Simulation summary

SrPbW2Se8 (I-4, no. 82) by PET-MAD-S 1.6 (machine-learned potential) -> Hill-averaged shear modulus GH 9.66 GPa, polycrystalline Young's modulus (Hill) 26.44 GPa, elastic stiffness constant C11 50.48 GPa, elastic stiffness constant C12 34.48 GPa, elastic stiffness constant C13 24.92 GPa, elastic stiffness constant C33 38.65 GPa
NaCuIn2Se4 (C2, no. 5) by Hartree-Fock -> strong-absorption edge at α = 10 × 10⁴ cm⁻¹ 7.964 eV, spectral reflectance at 589 nm 9.476 %, index of refraction n for 589 nm light 1.889, optical constant k at λ = 589 nm 0.000, index of refraction n for 193 nm light 2.146, optical constant k at λ = 193 nm 0.000